DFT results

amorphous In-Ga oxide (In:Ga = 1:5), O atom (bonded to 3 Ga at 1.87 to 1.97 Å), defect-free, quenched sample 7 by r²SCAN (remark: such values missed their lab check; a learned potential made the glass) → ¹⁷O quadrupole coupling C_Q (eQV_zz/h) 4.46 MHz, asymmetry η_Q of the quadrupole coupling tensor 0.88
a-Ga-Zn-O (cation ratio Ga:Zn = 2:1), O atom (bonded to 2 Ga and 1 Zn; 3.83 Å from the defect) at interstitial H (charge -1; as a hydroxyl; nearest metals Ga at 2.4 Å, Ga at 2.4 Å, Ga at 2.7 Å, Zn at 2.8 Å and Ga at 3.1 Å) by HSE06 on r²SCAN geometries (remark: such values missed their lab check; a learned potential made the glass; metals trap two of the electrons; includes a lasting rearrangement of the glass) → ¹⁷O quadrupole coupling C_Q (eQV_zz/h) 4.86 MHz
amorphous Ga-Zn oxide (Ga:Zn = 1:1), O atom (bonded to 2 Ga and 1 Zn; 2.84 Å from the defect) at an O vacancy (charge 0; the missing O was bonded to 2 Ga and 1 Zn; nearest metals Ga at 1.5 Å, Ga at 1.6 Å, Zn at 2.3 Å, Zn at 3.3 Å and Ga at 3.6 Å) by r²SCAN (remark: such values missed their lab check; a learned potential made the glass) → ¹⁷O quadrupole coupling C_Q (eQV_zz/h) 4.01 MHz, asymmetry η_Q of the quadrupole coupling tensor 0.54
a-Ga-Zn-O (cation ratio Ga:Zn = 1:5), O atom (bonded to 4 Zn; 3.08 Å from the defect) at interstitial H (charge -1; as H on metal; nearest metals Zn at 1.7 Å, Zn at 1.8 Å, Zn at 2.9 Å, Zn at 3.0 Å and Ga at 3.1 Å) by LAK on r²SCAN geometries (remark: such values missed their lab check; a learned potential made the glass; usually not the lowest form at this charge) → ¹⁷O quadrupole coupling C_Q (eQV_zz/h) 2.37 MHz
amorphous In2O3, O atom (bonded to 3 In; 3.21 Å from the defect) at an O vacancy with one H 3.3 Å away (charge -1; as H on metal; the missing O was bonded to 3 In; the metals nearest to the vacant site are In at 1.4 Å, In at 1.9 Å, In at 2.3 Å, In at 3.1 Å and In at 3.8 Å) by r²SCAN (remark: such values missed their lab check; a learned potential made the glass; metals trap two of the electrons, and in HSE06 such forms are almost never as stable as charge +1) → ¹⁷O quadrupole coupling C_Q (eQV_zz/h) 4.62 MHz, asymmetry η_Q of the quadrupole coupling tensor 0.79
a-In-Zn-O (cation ratio In:Zn = 5:1), O atom (bonded to 3 In; 3.49 Å from the defect) at interstitial H (charge -1; as H on metal; nearest metals In at 1.9 Å, In at 1.9 Å, In at 2.3 Å, In at 3.0 Å and Zn at 3.6 Å) by HSE06 on r²SCAN geometries (remark: such values missed their lab check; a learned potential made the glass; usually not the lowest form at this charge) → ¹⁷O quadrupole coupling C_Q (eQV_zz/h) 5.57 MHz
amorphous In-Ga-Zn oxide (In:Ga:Zn = 4:1:1), O atom (bonded to 2 In and 2 Ga; 2.82 Å from the defect) at interstitial H (charge -1; as H on metal; nearest metals Zn at 1.8 Å, In at 1.8 Å, Zn at 3.2 Å, Ga at 3.4 Å and Ga at 3.7 Å) by r²SCAN (remark: such values missed their lab check; a learned potential made the glass; usually not the lowest form at this charge; includes a lasting rearrangement of the glass) → ¹⁷O quadrupole coupling C_Q (eQV_zz/h) -3.76 MHz, asymmetry η_Q of the quadrupole coupling tensor 0.46
amorphous In-Ga-Zn-O (In:Ga:Zn = 4:2:3), O atom (bonded to 2 In and 1 Zn; 2.97 Å from the defect) at an O vacancy with one H 2.2 Å away (charge -1; as H on metal; the missing O was bonded to 1 In, 1 Ga and 2 Zn; the metals nearest to the vacant site are Zn at 1.4 Å, Ga at 1.5 Å, Zn at 2.0 Å, In at 2.4 Å and Zn at 3.4 Å) by LAK on r²SCAN geometries (remark: such values missed their lab check; a learned potential made the glass; it may ionize in a larger cell; metals trap two of the electrons, and in HSE06 such forms are almost never as stable as charge +1) → ¹⁷O quadrupole coupling C_Q (eQV_zz/h) 4.91 MHz
amorphous In-Ga-Zn-O (In:Ga:Zn = 2:1:3), O atom (bonded to 1 In and 2 Zn; 2.78 Å from the defect) at interstitial H (charge -1; as H on metal; nearest metals In at 1.8 Å, Zn at 2.4 Å, Zn at 2.5 Å, In at 2.8 Å and Zn at 3.0 Å) by r²SCAN (remark: such values missed their lab check; a learned potential made the glass; usually not the lowest form at this charge) → ¹⁷O quadrupole coupling C_Q (eQV_zz/h) 5.48 MHz, asymmetry η_Q of the quadrupole coupling tensor 0.42
amorphous In-Ga-Zn oxide (In:Ga:Zn = 2:1:1), O atom (bonded to 2 In, 1 Ga and 1 Zn at 1.89 to 2.23 Å), defect-free, quenched sample 8 by HSE06 on r²SCAN geometries (remark: such values missed their lab check; a learned potential made the glass) → ¹⁷O quadrupole coupling C_Q (eQV_zz/h) 2.50 MHz
amorphous In-Ga-Zn-O (In:Ga:Zn = 1:1:2), O atom (bonded to 4 Zn; 3.94 Å from the defect) at an O vacancy holding two H (charge +2; as one H on metal and a hydroxyl; the missing O was bonded to 2 In and 2 Zn; nearest metals Zn at 1.9 Å, In at 2.2 Å, In at 2.5 Å, Zn at 2.6 Å and Ga at 3.3 Å) by LAK on r²SCAN geometries (remark: such values missed their lab check; a learned potential made the glass; the sign means little, as η is near 1) → ¹⁷O quadrupole coupling C_Q (eQV_zz/h) -2.04 MHz
amorphous Ga2O3, O atom (bonded to 3 Ga; 3.38 Å from the defect) at an O vacancy with one H 3.0 Å away (charge -1; as H on metal; the missing O was bonded to 3 Ga; the metals nearest to the vacant site are Ga at 1.5 Å, Ga at 1.8 Å, Ga at 2.3 Å, Ga at 3.2 Å and Ga at 3.5 Å) by HSE06 on r²SCAN geometries (remark: such values missed their lab check; a learned potential made the glass; metals trap two of the electrons) → ¹⁷O quadrupole coupling C_Q (eQV_zz/h) 5.86 MHz